DFT results

[PBEsol ΔSCF on r2SCAN+rVV10 geometries] (-111)-oriented monoclinic HfO2 with a hydroxylated surface holding 2.3 terminal OH, 2.3 bridged OH and 2.3 H2O per square nanometre, N atom (in C6H18N3Sn; bonded to 2 C and Sn) of the adsorbed product of the step O-H* + Sn(NMe2)4 → O-Sn(NMe2)3* + HNMe2, coverage 0.76 per nm² (remark: not checked against measurements; the product may have lower forms): N 1s XPS peak shift in binding energy, referenced to the N site bonded to 2 C and Sn in the gas-phase TDMASn precursor = -1.03 eV
[PBEsol ΔSCF on r2SCAN+rVV10 geometries] H-terminated Ge(111) (one H per top-layer Ge atom), N atom (in C6H18HfN3; bonded to 2 C and Hf; one of 3 alike) of the adsorbed product of the step Ge-H* + Hf(NMe2)4 → Ge-Hf(NMe2)3* + HNMe2, coverage 0.80 per nm² (remark: not checked against measurements; the product may have lower forms): N 1s core-level shift with respect to N bound to 2 C and Hf in gas-phase Hf(NMe2)4 = 0.06 eV
[r2SCAN ΔSCF on HSE06 geometries] Si4O5N2 layer on the (001) surface of silicon, N atom (bonded to 3 Si at 1.69 to 1.94 Å; 4.3 Å from the defect's centre; 1.8 Å into the amorphous Si4O5N2 from the interface) at a Si dangling bond (backed by three Si, a model of the Pb1 centre) with added O (charge -1; 0.2 Å into the Si from the interface) in a stack (remark: atoms' shifts narrowly missed their lab check; one small model of the interface): N 1s XPS peak shift toward higher binding energy from the average position inside the amorphous Si4O5N2 before the defect is introduced = -2.12 eV
[r2SCAN ΔSCF on r2SCAN+rVV10 geometries] clean Pd(111), N atom (in H3N2; bonded to H and N, and to Pd of the surface) of the adsorbed product of the step N2H4 → NHNH2* + H* (N2H4 dissociates at a bond to H), coverage 0.95 per nm² (remark: not checked against measurements; the product may have lower forms): N 1s binding energy shift with respect to N bound to 2 H and another N in gaseous N2H4 (adsorbate-free surface's work function added) = -2.65 eV, N 1s BE shift due to initial-state effects (reference: N attached to 2 H and one other N in an isolated N2H4 molecule, after addition of the work function of the surface without adsorbate) = 2.12 eV, screening contribution to the N 1s binding energy shift with respect to N bound to 2 H and N in gaseous N2H4 (adsorbate-free surface work function added) = -4.77 eV
[r2SCAN ΔSCF on r2SCAN+rVV10 geometries] (010)-oriented β-Ga2O3 with a hydroxylated surface (terminal OH: 5.8 × 10¹⁴ cm⁻², bridging OH: 5.8 × 10¹⁴ cm⁻²), N atom (in C8H26HfN4; bonded to H, 2 C and Hf; donating an H bond to O; one of 2 alike) of reacted Hf(NMe2)4 (turned into C8H26HfN4 (with H2 from the slab, on O)), coverage 0.73 per nm² (remark: not checked against measurements; other products may be lower): N 1s core-level shift with respect to N bound to 2 C and Hf in gas-phase Hf(NMe2)4 = 1.73 eV, initial-state N 1s CLS vs N bonded to 2 C and Hf in Hf(NMe2)4(g) = 2.22 eV, final-state (FS) term of the N 1s CLS vs. N coordinated by 2 C and Hf in a free TDMAH molecule = -0.49 eV
[r2SCAN ΔSCF on r2SCAN+rVV10 geometries] clean rutile SnO2(110) surface, N atom (in C9H17HfN2; bonded to 2 C and Hf; N-C 1.41 to 1.44 Å, N-Hf 2.12 Å) of reacted HfCp(NMe2)3 (split into C9H17HfN2 (on O) and C2H6N (on Sn)), coverage 0.78 per nm² (remark: not checked against measurements; other products may be lower): core-level shift of N 1s, referenced to N bonded to 2 C and Hf in isolated HfCp(NMe2)3, mean of 3 such atoms = 1.05 eV, initial-state part of the N 1s shift relative to N bonded to 2 C and Hf in gaseous HfCp(NMe2)3, a mean over 3 such atoms = 2.51 eV, ΔE_FS, final-state part of the N 1s CLS referenced to N bound to 2 C and Hf in gaseous CpHf(NMe2)3, mean of 3 such atoms = -1.46 eV
[PBEsol ΔSCF on HSE06 geometries] epitaxial Al0.25Ga0.75N constrained to the in-plane lattice of its GaN(0001) substrate, N atom (bonded to 4 Ga at 1.89 to 1.99 Å; 3.2 Å from the defect's centre; 1.6 Å into the GaN from the interface at the Ga face (0001) of GaN) at an N vacancy with added H (charge +2; 1.4 Å into the GaN from the interface at the Ga face (0001) of GaN) in a stack (remark: atoms' shifts narrowly missed their lab check; one small model of the interface; the alloy is an ordered stand-in; the passivant doesn't stay bonded at the defect): N 1s core-level shift relative to the same atom in the defect-free structure = 0.79 eV, initial-state component of the N 1s CLS vs. the same atom in the defect-free cell = 0.86 eV, final-state contribution to the N 1s core-level shift relative to the same atom without the defect = -0.07 eV
[HSE06 ΔSCF on r2SCAN+rVV10 geometries] α-cristobalite SiO2(101) surface with 4.9 single silanol groups per nm², N atom (in C9H16HfN2; bonded to 2 C and Hf; accepting an H bond from O) of the adsorbed product of the step O-Hf(C5H5)(NMe2)2* + H → O-Hf(C5H5)(NMe2)(NMeCH2)* + H2 (earlier: HfCp(NMe2)3 binds at O-H and loses NMe2 as HNMe2), coverage 0.61 per nm² (remark: not checked against measurements; the product may have lower forms): core-level shift of N 1s, referenced to N bonded to 2 C and Hf in isolated HfCp(NMe2)3, mean of 3 such atoms = 0.70 eV
[HSE06 ΔSCF] Si3N4 on polar Al0.25Ga0.75N surfaces, N atom (bonded to 1 H at 1.01 Å, 1 Al at 1.91 Å and 2 Ga at 1.96 to 1.97 Å; bonded to the added H; 6.1 Å into the Al0.25Ga0.75N from the interface at the N face (000-1) of Al0.25Ga0.75N) at interstitial H (charge +1; 5.1 Å into the Al0.25Ga0.75N from the interface at the N face (000-1) of Al0.25Ga0.75N) in a stack (remark: atoms' shifts narrowly missed their lab check; one small model of the interface): E_B(N 1s) − ⟨E_B⟩(N 1s inside defect-free Al0.25Ga0.75N) = 1.23 eV
[RPBE ΔSCF on r2SCAN+rVV10 geometries] pristine (010) facet of Pnma NiSi (smallest lattice constant b), N atom (bonded to 2 C and W, and to Si of the surface; one of 2 alike) of intact adsorbed W(NtBu)2(NMe2)2, coverage 0.44 per nm² (remark: not checked against measurements; the thin slab distorts; the surface is metastable, as it has a lower form; partly dissociated, with a bond stretched by over 18%): core-level N 1s binding-energy shift (relative to N bonded to 2 C and W in gaseous W(NtBu)2(NMe2)2, after adding the adsorbate-free surface's work function) = 0.46 eV
[PBEsol ΔSCF on r2SCAN+rVV10 geometries] hydroxylated (-111) face of monoclinic-phase ZrO2 bearing 4.5 bridging OH groups per square nanometer, N atom (bonded to 2 C and Ti, and to Zr of the surface; N-C 1.47 Å, N-Ti 2.00 Å, N-surface Zr 2.44 Å) of intact adsorbed Ti(NMe2)4, coverage 0.75 per nm² (remark: not checked against measurements; a bond of the surface opens): N 1s core-electron binding energy shift ΔCEBE relative to N with 2 C and Ti as bonded neighbours in Ti(NMe2)4 vapour = 0.05 eV
[HSE06 ΔSCF on r2SCAN+rVV10 geometries] hydroxylated (0001) surface of wurtzite ZnO with 5.6 bridging OH groups per nm², N atom (in C9H17N2Zr; bonded to 2 C and Zr, and to Zn of the surface; one of 2 alike) of the adsorbed product of the step O-H* + ZrCp(NMe2)3 → O-Zr(C5H5)(NMe2)2* + HNMe2, coverage 0.92 per nm² (remark: not checked against measurements; the slab has an unscreened polarization field; the product may have lower forms): N 1s core-level binding-energy shift relative to N bonded to 2 C and Zr in gaseous ZrCp(NMe2)3, averaged over 3 such atoms = -1.85 eV
[HSE06 ΔSCF on r2SCAN+rVV10 geometries] bare InP(110), N atom (in NH2; bonded to 2 H, and to In of the surface) of the adsorbed product of the step NH3 → NH2* + H* (NH3 dissociates at a bond to H), coverage 0.68 per nm² (remark: not checked against measurements; the product may have lower forms): ΔBE(N 1s) vs. gas-phase NH3 (reference N bonded to 3 H) = -4.04 eV
[PBEsol ΔSCF on r2SCAN geometries] hexagonal GaN, Li_i–Li_Ga center, charge -1, atom: N with 3 Ga at 1.90 to 1.92 Å and 2 Li at 1.90 to 2.23 Å, 1.9 Å from the defect (remark: such values missed their lab check): N 1s binding energy shift with respect to the pristine bulk = -1.04 eV
[LAK ΔSCF on r2SCAN geometries] monoclinic HfO2(001) between TaN(001) electrodes, N atom (bonded to 5 Ta at 2.07 to 2.70 Å; 3.2 Å from the defect's centre; in the electrode's outer plane) at C on O's site (2.2 Å into the monoclinic HfO2(001) from the electrode's outer plane) in a stack (remark: atoms' shifts narrowly missed their lab check; one small model of the interface; the stack has a lower, rebuilt form): N 1s core-level shift relative to the same atom in the defect-free structure = -0.45 eV
[PBEsol ΔSCF on r2SCAN geometries] wurtzite AlN (P63mc), Sc on Al's site next to a vacancy of Al, charge -3, atom: N with 3 Al at 1.78 to 2.32 Å and 1 Sc at 1.94 Å, 1.9 Å from the defect (remark: such values missed their lab check): N 1s binding energy shift with respect to the pristine bulk = -2.75 eV